DFT results

formula; system; theory; HOMO energy relative to the vacuum level on the atom's side [eV]; lowest unoccupied molecular orbital (LUMO) energy with respect to the vacuum on the atom's side of the sheet [eV]
single Y atom on freestanding monolayer 1H-MoTe2 with an O_Te substitutional defect in the upper face; landing site when arriving from above, periodic 63-atom sheet; HSE06+rVV10 on r2SCAN+rVV10 geometries; -4.31; -3.39